First-principles data

1. HF-covered tetragonal SrTiO3(001), SrO-terminated, at 7.4 HF per nm², starting from the bare surface, 1.21 nm² surface cell: r2SCAN+rVV10 (remark: a rebuilt layer, which a real surface needn't reach; from a provisional projection) bond-averaged F-Sr ICOHP for added F atoms with Sr coordination number 2 -1.00 eV, average covalent bond order ICOBI between F and Sr for newly added F bonded to 2 Sr 0.11